First-principles data

DFT-PBEsol predicts that Na6AsPS8 (space group Pm) (remark: doubtful) has an orientationally averaged effective hole mass (harmonic average) of 3.941 m0.

DFT (r2SCAN) predicts that B5P2AsSb2 (space group #1) has an orientationally averaged effective hole mass (harmonic average) of 0.303 m0, a G_Hill of 127.4 GPa, a Young's modulus (Voigt–Reuss–Hill average) of 290.3 GPa, a ν_VRH of 0.139, a Vickers hardness (empirical model) of 19.23 GPa and a vL (polycrystal) of 7.781 km s⁻¹.

DFT (LDA) gives a sheet of Sc2S3 (space group #164) (number of layers: 3) an orientationally averaged effective hole mass (harmonic average) of 1.016 m0.

LAK gives Hf2Ti4SiGeO16 (space group #71) an orientationally averaged effective hole mass (harmonic average) of 2.054 m0.

DFT-PBEsol gives GeSnSeTe (space group #8) (remark: doubtful: the gap is so narrow that the bands may be inverted) an orientationally averaged effective hole mass (harmonic average) of 0.302 m0.

r2SCAN+rVV10 predicts that a sheet of PbGeI4 (space group #12) (number of layers: 2) (remark: doubtful) has an orientationally averaged effective hole mass (harmonic average) of 0.800 m0.

LDA+U gives CaTiPbO5 (space group P-1) an orientationally averaged effective hole mass (harmonic average) of 1.879 m0.

rVV10 predicts that a sheet of ScSeCl (space group Pmmn) (2 layers) has an orientationally averaged effective hole mass (harmonic average) of 0.351 m0.

TASK gives Al2SiGeO6 (space group P31m) an orientationally averaged effective hole mass (harmonic average) of 0.817 m0.

DFT-PBEsol gives K2HOCl (space group #11) (remark: doubtful) an orientationally averaged effective hole mass (harmonic average) of 3.030 m0.

rVV10 gives a sheet of AlAsSiS (space group #156) (number of layers: 2) an orientationally averaged effective hole mass (harmonic average) of 0.180 m0.

DFT-PBEsol predicts that CsTlO2 (space group R-3m) (remark: doubtful) has an orientationally averaged effective hole mass (harmonic average) of 1.371 m0.

r2SCAN+D4 predicts that CuS2C2O6F6 (space group #2) has an orientationally averaged effective hole mass (harmonic average) of 3.740 m0 and a maximum site-projected spin moment of 0.757 Bohr magnetons.

hybrid DFT (HSE06) gives Li4Si2TeSe4S (space group #8) an orientationally averaged effective hole mass (harmonic average) of 1.212 m0 and an excess enthalpy over a mechanical mixture of Cmc21 Li2SiSe2S and Cmc21 Li2SiTeSe2 of 11.12 meV per atom.

rVV10 predicts that In3Ga5Se4S4 (space group #6) has an orientationally averaged effective hole mass (harmonic average) of 0.164 m0, a G_Hill of 16.47 GPa, a Young's modulus (Voigt–Reuss–Hill average) of 41.81 GPa and a ν_VRH of 0.269.

vdW-DF2 gives Pb3CdSnTe5 (space group #8) an orientationally averaged effective hole mass (harmonic average) of 0.201 m0.

rVV10 gives a sheet of VPO5 (space group P4/nmm) (2 layers) an orientationally averaged effective hole mass (harmonic average) of 1.594 m0.

HSEsol gives ilmenite-type ZnGeO3 an orientationally averaged effective hole mass (harmonic average) of 1.882 m0.

DFT-PBEsol predicts that Ra2SrPo3 (space group #164) has an orientationally averaged effective hole mass (harmonic average) of 0.279 m0, a G_Hill of 15.46 GPa, a Young's modulus (Voigt–Reuss–Hill average) of 39.26 GPa, a C11 of 47.45 GPa and a C12 of 15.23 GPa.

optB86b-vdW predicts that SrPtPoO6 (space group #149) (remark: doubtful) has an orientationally averaged effective hole mass (harmonic average) of 1.847 m0.

hybrid DFT (HSE06) predicts that Mg2MnCl6 (space group #12) (remark: doubtful) has an orientationally averaged effective hole mass (harmonic average) of 1.306 m0.

hybrid DFT (HSE06) predicts that BaSr2Si3O9 (space group R3m) (remark: doubtful: two programs disagree under PBEsol) has an orientationally averaged effective hole mass (harmonic average) of 1.533 m0.

rVV10 gives a sheet of PdSe6I2 (space group #2) (number of layers: 4) an orientationally averaged effective hole mass (harmonic average) of 1.390 m0.

DFT (r2SCAN) predicts that CaMgN12 (space group F222) (remark: doubtful) has an orientationally averaged effective hole mass (harmonic average) of 4.025 m0.